| Compound | Space group | System | Functional | Remark | Result |
|---|---|---|---|---|---|
| tetragonal Fe<sub>4</sub>Ni<sub>2</sub>B<sub>3</sub> | I4/mcm, #140 | - | r2SCAN | - | ΔH<sub>f</sub> -0.2 eV per atom |
| HoNbRu4Ge2 | I41/amd | no spin | PBE | - | bulk modulus 196 GPa |
| Cs2AgBaCl6 | Fm-3m | - | r2SCAN | - | magnetic moment 0.1 μB per atom |
| tetragonal Ta<sub>4</sub>ReSb<sub>4</sub> | I4/m, #87 | - | r2SCAN | - | bulk modulus 70 GPa |
| hexagonal Ti<sub>5</sub>Bi<sub>3</sub> | P6<sub>3</sub>/mcm, #193 | - | PBEsol | - | calculated electronic band gap 0.0 eV |
| tetragonal NaLaVO<sub>4</sub> | P4/nmm, #129 | - | r2SCAN | - | maximum atomic magnetic moment μ<sub>max</sub> 0.66 μB; volume magnetization μ<sub>0M</sub> 0.00 T; energetic preference for ferromagnetism over the lowest-lying alternative ordering -68 meV per magnetic atom |
| trigonal Nd<sub>2</sub>Mg<sub>3</sub>Te<sub>5</sub> | P-3m1, #164 | - | r²SCAN+rVV10 | 4f moments left out | magnetic moment 0.0 μB per atom |
| GdCoIn5 | P4/mmm | - | r2SCAN | - | bulk modulus 75 GPa |